Computed values

According to transition-state theory on rev-vdW-DF2//r2SCAN+rVV10, B2H6 adsorbed on methylated amorphous SiO₂ with 2.8 Si-CH₃/nm² and 1.4 OH/nm² (model of SiOCH) (1.45 nm² cell, gas at 10 Pa) (remark: not checked against measurements; one patch of a glass that a learned potential made; the slab may have a lower form) has a log10 of the fractional coverage of physisorbed or chemisorbed intact molecules in equilibrium with the gas at 250 °C, not counting reactions of -7.3.

According to r2SCAN+rVV10, the reaction SiH3* + H* → SiH2* + H2(g) (elimination from an adsorbed fragment; the group's H leaves with the other site's H) at two neighbouring top atoms (C-SiH3 and C-H) on 4H-SiC(000-1) with all other surface sites terminated by H (0.98 nm² cell) has an outward dipole moment of the cell at the transition state relative to the unreacted surface of 0.12 e Å and a Δμ_⊥ per cell after the step vs. the surface before it (positive outward, any gas product removed) of 0.00 e Å.

According to r2SCAN+rVV10, the etch step (*Ge)GeCl3 → *GeCl + GeCl2(g) (GeCl2 leaving; once the site has reacted with 2 Cl2) on Si₀.₅Ge₀.₅(100) (2×1) reconstruction with one Cl on each atom of the dimers (at a site where one Ge atom starts bonded to Cl at 2.17, Cl at 2.17, Cl at 2.18, Ge at 2.57 Å, 1.22 nm² cell) (remark: includes the strain of a crowded layer; one random arrangement of the alloy) has a zero-point vibrational energy correction to the activation barrier of -0.03 eV and a zero-point correction to the reaction energy to the separated products of -0.05 eV.

At the HSE06 level, Na substituting for In (Na_{In}) in cubic indium(III) oxide (charge -1, spin 1/2, on the In site with 6 O at a mean 2.18 Å, about C1 symmetry, nucleus: O with 4 In at 2.17 to 2.24 Å, 2.68 Å from the atom with the most spin) (remark: this charge is never the stable one) shows an isotropic ¹⁷O hyperfine constant A_iso of -5.97 MHz, an electron–nuclear dipolar coupling constant T for ¹⁷O (A∥ = A_iso + 2T) of -11.9 MHz, a quadrupolar coupling constant χ of oxygen-17 of -1.96 MHz, an EFG asymmetry parameter η of 0.60, a spin density integrated over the atom's Voronoi cell of 0.066 electrons and a s-orbital spin population in the atom's PAW sphere of 0.001 electrons.

At the r2SCAN level, an O atom (bonded to 3 In and 1 Zn; 3.10 Å from the defect) at an O vacancy holding one H (charge -1; as H on metal; the missing O was bonded to 3 In; nearest metals In at 2.1 Å, In at 2.1 Å, In at 2.2 Å, Ga at 3.3 Å and In at 3.3 Å) in amorphous mixed oxide of indium, gallium and zinc in the atomic proportions 2:1:2 (remark: such values missed their lab check; a learned potential made the glass; metals trap two of the electrons, and in HSE06 such forms are almost never as stable as charge +1) shows a ¹⁷O QCC (C_Q) of -2.34 MHz and an EFG asymmetry parameter η of 0.21.

According to r2SCAN+rVV10 on rescaled rev-vdW-DF2 geometries, one copper atom replacing a host atom 4.0 Å beneath the (111) face of ferromagnetic nickel (remark: the same calculation in rev-vdW-DF2 missed its lab check on pure metals) has an E_f(Cu_Ni) vs. solid Cu and FM bulk Ni of 0.25 eV.

At the HSE06 level, wurtzite AlN doped with 25% Y on the cation sites (stress-free, one quasi-random Al36Y12N48 cell) (remark: the same calculation in r2SCAN+rVV10 missed its lab check) shows an electromechanical coupling coefficient k_t² of 11.6 %.

According to transition-state theory on rev-vdW-DF2//r2SCAN+rVV10, bis(cyclopentadienyl)dihydridomolybdenum adsorbed on clean (110) facet of Mo (1.12 nm² cell) (remark: this method missed its lab check on desorption; the adsorbed molecule has a nearly broken bond) has an Arrhenius E_a for molecular desorption at 250 °C of 3.31 eV, a lg(k_des/s⁻¹), molecular desorption, T = 150 °C of -21.2, a lg(k_des/s⁻¹), molecular desorption, T = 250 °C of -13.6, a lg(k_des/s⁻¹), molecular desorption, T = 350 °C of -8.5 and a lg(k_des/s⁻¹), molecular desorption, T = 450 °C of -4.9.